compound, case, theory, remark, result
"thermal ALD of Mo on Mo(110) from MoF6, then CH3OH", "doses: 10 Pa for 2 s then 100 Pa for 10 s, with 5 s purges", a mean-field microkinetic model on r²SCAN+rVV10//rev-vdW-DF2 (worse than guessing on published processes), "this model missed its lab check; saturation is unsure, as dense layers rebuild the surface; no growth of Mo, with solid MoF3 favoured; that may be false, as this functional puts deposition too far uphill", net number of Mo atoms deposited per unit area per cycle at 100 °C 0.00 atoms/nm²; net number of Mo atoms deposited per unit area per cycle at 200 °C 0.00 atoms/nm²; net number of Mo atoms deposited per unit area per cycle at 300 °C 0.00 atoms/nm²; net number of Mo atoms deposited per unit area per cycle at 400 °C 0.00 atoms/nm²
"three-step thermal ALD of MoSi2 with MoOCl4, SiCl4 and H2 pulses, in that order, on Si-terminated tetragonal MoSi2(112)", "doses: 10 Pa for 2 s then 100 Pa for 10 s then 100 Pa for 10 s, with 5 s purges", a mean-field microkinetic model on RPBE//rev-vdW-DF2 (worse than guessing on published processes), "this model missed its lab check; some by-products' volatility is assumed; saturation is unsure, as dense layers rebuild the surface; etching; that may be false, as this functional puts deposition too far uphill; the amount may depend on the film's assumed reach; etching may be this functional's error", net number of Mo atoms deposited per unit area per cycle at 300 °C -5.0 atoms/nm²; net number of Si atoms deposited per unit area per cycle at 300 °C -10 atoms/nm²; net number of Mo atoms deposited per unit area per cycle at 400 °C -5.0 atoms/nm²; net number of Si atoms deposited per unit area per cycle at 400 °C -10 atoms/nm²